Q: What does PBEsol give for the (11-20) surface of ZnAlSbTe (R3m) (8.7 Å film)?
A: The calculated VBM–CBM gap is 1.16 eV.

Task: estimate the HSE06 result for the (110) surface of BaIr8P4 (I4/m) (14.6 Å film).
Answer: calculated VBM–CBM gap 0.00 eV

Q: What does r2SCAN give for an orthorhombic CaPbO3(0 0 1) slab (film 11.3 angstroms in thickness)?
A: The calculated VBM–CBM gap is 1.00 eV.

Task: estimate the HISS result for an orthorhombic CsHO(0 1 0) slab (Pnma) (film 8.6 angstroms in thickness).
Answer: calculated VBM–CBM gap 4.17 eV

Task: estimate the BEEF-vdW result for the (100) surface of MnPt2Cu6 (C2/m) (21.0 Å film) (remark: not the ground state).
Answer: calculated VBM–CBM gap 0.00 eV

Q: What does HSE06 give for FrRbK2BrCl3 (Pm)?
A: The calculated VBM–CBM gap is 5.66 eV.

Task: estimate the HSEsol result for tetragonal In2GaAs2Sb (I-4m2).
Answer: calculated VBM–CBM gap 0.17 eV

Task: estimate the HISS+SOC result for a monoclinic Pb4Cd2S3Se3(0 1 0) slab (C2/m) (film 12.4 angstroms in thickness).
Answer: calculated VBM–CBM gap 1.55 eV

Task: estimate the r2SCAN result for a (11-20) surface slab of Ge4C (slab thickness ca. 7 Å, Miller indices {110} referred to the underlying cubic lattice).
Answer: calculated VBM–CBM gap 0.00 eV

Task: estimate the MS-B86bl result for monoclinic Sr4CdInSnSi (Cm).
Answer: calculated VBM–CBM gap 0.00 eV

Task: estimate the PBEsol result for a tetragonal AgPbSeF(1 0 0) slab (P4/nmm) (film 4.1 angstroms in thickness).
Answer: calculated VBM–CBM gap 1.40 eV

Q: What does LDA give for the (11-20) surface of YRhAl4Ge2 (R-3m) (10.2 Å film)?
A: The calculated VBM–CBM gap is 0.00 eV.

Q: What does HSE06 give for trigonal MoCrC (P3m1)?
A: The calculated VBM–CBM gap is 0.00 eV.

Q: What does HSE06 give for a monoclinic In2Te(0 0 1) slab (C2/m) (film 12.4 angstroms in thickness)?
A: The calculated VBM–CBM gap is 0.00 eV.

Task: estimate the HSE06 result for a hexagonal Y6FeSn2(10-10) slab (P-62m) (film 13.9 angstroms in thickness).
Answer: calculated VBM–CBM gap 0.00 eV

Task: estimate the HISS result for the (11-20) surface of MgTiN2 (R-3m) (13.5 Å film).
Answer: calculated VBM–CBM gap 2.14 eV

Task: estimate the r2SCAN+D3(BJ)-ATM result for a rhombohedral Sc2AsS(11-20) slab (R-3m) (film 5.6 angstroms in thickness).
Answer: calculated VBM–CBM gap 0.00 eV

Task: estimate the r2SCAN result for a monoclinic Ca3Mg2Al7(1 0 0) slab (C2/m) (film 13.8 angstroms in thickness).
Answer: calculated VBM–CBM gap 0.00 eV

Q: What does HSE06 give for the (110) surface of RbScO2 (I-42d) (8.4 Å film)?
A: The calculated VBM–CBM gap is 3.88 eV.

Q: What does evGW@r2SCAN give for orthorhombic La2Se3S (Imm2)?
A: The calculated VBM–CBM gap is 2.64 eV.

Q: What does HSE06 give for a trigonal InAl2P2Sb(11-20) slab (P3m1) (film 6.1 angstroms in thickness)?
A: The calculated VBM–CBM gap is 0.71 eV.

Q: What does TASK give for orthorhombic HfTa3Si2 (Fmm2)?
A: The calculated VBM–CBM gap is 0.00 eV.

Q: What does TM give for monoclinic SbS2 (C2/m)?
A: The calculated VBM–CBM gap is 1.24 eV.

Task: estimate the HSE03 result for rhombohedral Ba3Mg2In7 (R-3m).
Answer: calculated VBM–CBM gap 0.00 eV

Task: estimate the OFR2 result for an orthorhombic ZrRhGe(0 1 0) slab (Pnma) (film 8.0 angstroms in thickness).
Answer: calculated VBM–CBM gap 0.00 eV

Q: What does HSE12 give for tetragonal Sr2Cu2CoO2S2 (I4/mmm) (remark: doubtful)?
A: The calculated VBM–CBM gap is 1.46 eV.

Q: What does HSE06 give for a tetragonal CaPd4In2(1 0 0) slab (I4/mcm) (film 7.9 angstroms in thickness)?
A: The calculated VBM–CBM gap is 0.00 eV.

Q: What does HSE06 give for an orthorhombic HfZrCoNi(1 1 0) slab (Amm2) (film 5.0 angstroms in thickness)?
A: The calculated VBM–CBM gap is 0.00 eV.

Q: What does r2SCAN+SOC give for the (11-20) surface of In5Te2SeS2 (R-3m) (8.3 Å film)?
A: The calculated VBM–CBM gap is 0.00 eV.

Task: estimate the rev-vdW-DF2 result for orthorhombic BP (Fmm2).
Answer: calculated VBM–CBM gap 0.00 eV
As measured, BP (F-43m) has a band gap of 2.0 eV (298 K).

Q: What does PBEsol give for a rhombohedral Fe2Sb3(10-11) slab (R-3c) (film 5.2 angstroms in thickness)?
A: The calculated VBM–CBM gap is 0.00 eV.

Q: What does HISS give for the (11-20) surface of SrTiF6 (R-3m) (14.3 Å film)?
A: The calculated VBM–CBM gap is 7.82 eV.